Simulation summary

defect chalcopyrite zinc indium selenide, neutral Zn vacancy, Zn-rich limit by r²SCAN+rVV10 -> unrelaxed formation energy 3.81 eV, change of net moment 2 μB
Zr$_{3}$SiO$_{8}$ (I$\bar{4}$2m), neutral Zr vacancy, zirconium-rich environment, lattice site 4d at (x, y, z) = (0, 0.5, 0.25) by DFT-r2SCAN -> unrelaxed formation energy 18.17 eV, change of net moment 2 μB